DFT results

Formula	Space group	System	Theory	Remark	Result
NEt3 adsorbed on Si(100)-(2×1), with one Cl on each dimer atom	-	molecular adsorbate, areal density 0.85 nm⁻²	r²SCAN+rVV10	not checked against measurements	adsorption energy E_ads (negative = exothermic) -0.43 eV
RuAl	Pm-3m	-	RPBE on rescaled r²SCAN geometries	-	Fermi-level density of states D(E_F) of the bulk crystal 0.855 states/(eV atom)
the gas-phase ligand exchange TiI4 + Al(C2H5)3 → Ti(C2H5)I3 + Al(C2H5)2I	-	-	r²SCAN-D4//ωB97X-D3(BJ)	not checked against measurements	singlet TS enthalpy at 298 K with respect to the isolated reactants (step 1 of 2) -8.7 kJ mol⁻¹
α-cristobalite SiO2(101) with 4.9 single silanols per nm²	-	ordered monolayer of the aminosilane C11H19NSi (O-H* + R-SiMe2(NMe2) → O-SiMe2R* + HNMe2, R = benzyl), 2.45 molecules per nm², 2 per cell	rev-vdW-DF2	this kind of calculation missed its lab check; such changes were mostly too negative	ΔΦ (vacuum level shift, no band bending) -0.65 eV
reaction Ru(dmbd)(CO)3* → Ru(CO)3* + dmbd* on Ru(10-11)	-	dmbd: 2,3-dimethylbutadiene	harmonic transition-state theory on rev-vdW-DF2	this method missed its lab check on barriers; a ligand is bound by another atom than usual; it probably has a faster way to split; only an estimate, as no saddle converged	log10 k_b (s⁻¹ per site, unit coverages) at 300 °C 5.6
amorphous SiC:H with a hydrogen content of 42 at.% (simulation cell Si40C44H60)	-	one He atom	PBE0-D3(BJ) on r²SCAN+rVV10 geometries	not checked against measurements; the glass is a bond-switching model	5-cell median of the bottleneck energy on the easiest permeation path through the glass, relative to the permeant in vacuum 0.51 eV; median diffusion activation energy E_D (5 cells, maximum along the most favourable pathway through the glass, measured from the most stable site) 0.54 eV
zinc-blende gallium monoarsenide	F-43m	N interstitial defect (N_{i}), charge +1, atom: Ga with 1 N at 1.87 Å and 2 As at 2.35 to 2.36 Å, 1.9 Å from the defect	r²SCAN	-	ground-state q_Bader(Ga) 0.86 e; Δq_Bader(Ga) relative to the pristine bulk 0.19 e
0.25 ML O(fcc)/Ir(111)-(2×2)	-	N atom (in C10H28N5Ta; bonded to 2 C and Ta; N-C 1.32 to 1.47 Å, N-Ta 2.23 Å) of reacted Ta(NMe2)5 (split into C10H28N5Ta (on Ir and O) and 2 × H (on Ir)), at a coverage of 0.98/nm²	r²SCAN ΔSCF on r²SCAN+rVV10 geometries	not checked against measurements; other products may be lower	N 1s XPS chemical shift vs. the mean for inequivalent N atoms bonded to 2 C and Ta in gas-phase Ta[N(CH3)2]5 (adsorbate-free surface work function added) 0.35 eV; initial-state part of the N 1s shift (relative to N bonded to 2 C and Ta in gaseous Ta(NMe2)5, the mean over its unlike such atoms, after adding the adsorbate-free surface's work function) 2.58 eV; final-state (screening) part of the N 1s shift (relative to N bonded to 2 C and Ta in gaseous Ta(NMe2)5, the mean over its unlike such atoms, after adding the adsorbate-free surface's work function) -2.23 eV
bare Ag(111)	-	ordered monolayer of the carboxylic acid C9H18O2 (R-COOH → RCOO* + ½ H2, R = octyl), 3.97 molecules per nm², 2 per cell	rev-vdW-DF2	this kind of calculation missed its lab check; such changes were mostly too negative	work function difference (coated minus uncoated) -0.24 eV
cubic diamond (carbon)	-	pair made of a monovacancy and a H interstitial defect (Va_{C}–H_{i}), most stable geometry for each charge state	HSEsol	-	relaxation volume in charge state -1 with the Fermi level at the valence band maximum 2.0 Å³; Ω_rel for q = -1 with E_F at the conduction-band minimum 1.1 Å³; change in formation energy per unit tensile biaxial strain in the (001) plane for charge state -1 with the Fermi level at the valence band maximum -103 meV/%; lowest slope of formation energy vs. tensile strain among defect orientations, uniaxial stress along [110], charge -1, Fermi level at the valence band maximum -82 meV/%; max. dE_f/dε over orientations (uniaxial stress ∥ [110], tensile ε > 0, q = -1, E_F = E_VBM) -20 meV/%
gas-phase dissociative ionization e⁻ + TMCTS → C3H13O4Si4⁺ (SMILES C[SiH]1O[SiH]O[SiH](C)O[SiH](C)O1) (rearranged) + CH3 + 2 e⁻	-	parent molecule: 2,4,6,8-tetramethylcyclotetrasiloxane	r²SCAN-D4//ωB97X-D3(BJ)	not checked against measurements	reaction threshold energy from thermochemistry at 0 K 9.42 eV
monoclinic VBr2 (vanadium dibromide)	C2/m	-	optB88-vdW//rev-vdW-DF2	not checked against measurements; open d shells are described poorly without a U	ΔH_f (from solid V and Br₂ gas) -1.16 eV per atom
ZnS (wurtzite), Ca content 16.7% of cation sites	-	no applied stress, one SQS realization with cell contents Zn40Ca8S48	GGA-PBEsol	not checked against measurements; functionals disagree widely	piezoelectric coupling coefficient k_t^2 6.8 %
polar Pca2₁ phase of ZrO2 with 9.38 cat.% Cd and compensating vacancies on 4.69% of O sites	-	no applied stress, one SQS realization with cell contents Zr29Cd3O61	r²SCAN+rVV10	the polar phase is strongly distorted	V per cation 34.22 Å³; mean displacement of the anions along the polar axis from the cubic fluorite positions 0.209 Å
Ni(iPr-amd)2 adsorbed on Ni-terminated δ-Ni2Si(100) (axes b < a < c)	-	iPr-amd: N,N'-diisopropylacetamidinate	detailed balance with unit sticking on optB88-vdW//rev-vdW-DF2	the same calculation in rev-vdW-DF2 missed its lab check on binding energies	log₁₀ of the desorption rate coefficient in s⁻¹ at 200 °C -13.9; log₁₀ of the desorption rate coefficient in s⁻¹ at 300 °C -7.7; log₁₀ of the desorption rate coefficient in s⁻¹ at 400 °C -3.3
ZnO	P63mc	I1 stacking fault on (0001), under 2% tensile biaxial strain in the plane	r²SCAN	not checked against measurements	fault energy per unit area 51.0 mJ/m²
bare tungsten(110)	-	reaction Hf(NMe2)4 → C8H23HfN4* + H* (by C-H scission; Hf(NMe2)4 = tetrakis(dimethylamido)hafnium) at a full inhibitor layer of hexanethiol (bound by HexSH → C6H13S* + ½ H2; 6.1 per nm²), less one molecule per cell,, A = 1.48 nm², P = 10 Pa	transition-state theory on optB88-vdW//r²SCAN+rVV10	not checked against measurements; from a constrained structure, not a true saddle; the inhibitors move aside, over an unknown barrier; the reference layer relaxed to a lower form; with estimated vibrations	activation energy of the reaction from the adsorbed state, from the local Arrhenius slope at 250 °C 6.14 eV; log10 of the forward rate constant from the adsorbed state (s⁻¹) at 250 °C -50.7; log10 γ (γ = reaction probability per collision) at 250 °C -61.0
fluorosilicate glass (SiOF) with 7% F (modelled as Si36F8O68)	-	reaction Si-O + HCl → Si-Cl + H-O of one molecule with one Si-O bond, at one 1.62 Å bond picked for a low transition state, with the attacked Si bonded to 4 O, and the leaving O to 2 Si at an angle of 131° to the bond	transition-state theory on r²SCAN+rVV10	not checked against measurements; the glass is a bond-switching model; rough, as the saddle's unstable mode wasn't resolved; leaves out any barrier to the bond's final parting; a higher saddle may lie on the way; no tunnelling or back reaction	base-10 logarithm of the ZPE-inclusive rate prefactor in s⁻¹ at 900 °C 11.5
amorphous Si3N4 with surface densities of 4.3 NH2 and 4.3 NH per nm²	-	reaction N-H* + Hf(MeCp)2Me(OMe) → N-Hf(MeCp)2(OMe)* + CH4 (Hf(MeCp)2Me(OMe) = methoxo(methyl)bis(methylcyclopentadienyl)hafnium) at a full inhibitor layer of acetic acid (bound by AcOH + NH2* → C2H3O2* + NH3; 4.3 per nm²), less one molecule per cell,, lateral cell area: 1.16 nm²	r²SCAN+rVV10	not checked against measurements; a spectator ligand has slipped on or left its metal; its edge-sharing tetrahedra may be unusually reactive; one patch of a glass that a learned potential made; the slab has a lower form	saddle-point energy relative to the isolated reactants 1.04 eV; activation barrier relative to the adsorbed state 2.11 eV; transition-state energy difference between the inhibited and uninhibited surfaces (inhibited − uninhibited, each at its best site) 1.02 eV; ΔE_r for forming the adsorbed products from the non-interacting reactants -1.00 eV; reaction energy between isolated reactants and isolated products -1.00 eV
AlMe3 adsorbed on TiN(111), with a full layer of O in the places of the next N, and H on one O in three	-	coverage 1.08 per nm², intact	RPA@PBEsol//r²SCAN+rVV10	not checked against measurements; an idealized termination; counts from the monomer, though the vapour can be largely dimers	adsorption energy E_ads (negative = exothermic) -1.43 eV
polar orthorhombic (Pca21) HfO2 with Ti on 9.38% of the cation sites	-	stress-free, one quasi-random Hf29Ti3O64 cell	r²SCAN+rVV10	-	average QTAIM atomic charge of Ti 2.36 e; average QTAIM atomic charge of Hf 2.73 e; average QTAIM atomic charge of O -1.35 e
clean NiSi(010) (Pnma setting, b the shortest axis)	-	O atom (bonded to S, and to Si of the surface) of intact adsorbed SOCl2, at a coverage of 0.89/nm²	r²SCAN+rVV10	the thin slab distorts; the surface is metastable, as it has a lower form; at best metastable, as a reacted form is lower	r(O-S) 1.58 Å; O–Si bond length to the surface 1.74 Å; height along the surface normal, measured from the adsorbate-free slab's topmost heavy atom 1.6 Å
polar orthorhombic (Pca21) HfO2 with Sc on 6.25% of the cation sites and compensating vacancies on 1.56% of the O sites	-	(001) film at +1% biaxial strain, one quasi-random Hf30Sc2O63 cell, single domain, axis 1 the long one and 3 along the polarization as counted from fluorite	r²SCAN+rVV10	not checked against measurements	piezoelectric modulus d33,f of a laterally clamped film along the surface normal -3.98 pm/V
Al2O3 on SiO2/Si(001)	-	Si atom (bonded to 4 O at 1.56 to 1.62 Å; 1.6 Å into the amorphous SiO2 from the Si/SiO2 interface at the channel's lower face) in a stack	HSE	one small model of the interface	ground-state IAO charge of Si 1.83 e